[LDA] WMoN2 (space group P63/mmc), neutral Mo-on-W antisite, 32-atom cell: density of states within about 0.4 eV of the Fermi energy = 0.408 states/eV per atom